Calculated properties

## ZnLi2Te2(1 0 0) slab (space group Fdd2, no. 43)
r2SCAN+rVV10 results
surface energy: 0.38 J/m²

## CaTiAu2Sn2 (space group I-42d), (101) surface
r²SCAN results
surface energy: 1.13 J/m²

## YZrRh (space group Pnma), (010) surface
GGA-PBEsol results
surface energy: 1.57 J/m²

## CoWB(1 0 1) slab (space group Pnma, no. 62), no spin
r²SCAN results
surface energy: 3.98 J/m²

## Y2ThGe4Si8O4 (space group R-3m), (01-12) surface
r²SCAN results
surface energy: 1.34 J/m²

## Au2AgGe2Si3P6(2 1 1) slab (space group I-42m, no. 121)
r²SCAN results
remark: may be polar
surface energy: 0.95 J/m²

## PbPtS3 (space group Pnma), (001) surface
r2SCAN+rVV10 results
surface energy: 0.39 J/m²

## AgHg2PO4 (space group Pbam), (210) surface
r²SCAN results
surface energy: 0.56 J/m²

## BeLiP(3 3 1) slab (space group F-43m, no. 216)
r2SCAN+rVV10 results
surface energy: 0.76 J/m²

## SnHgS(1 0 0) slab (space group P21/m, no. 11)
r2SCAN+rVV10 results
surface energy: 0.27 J/m²

## mercury(II) sulfide(0 1 3) slab (space group Pnma, no. 62)
r²SCAN results
surface energy: 0.20 J/m²

## Sn2Pb4SbAsO13(1 0 -1) slab (space group C2, no. 5)
r²SCAN results
surface energy: 0.90 J/m²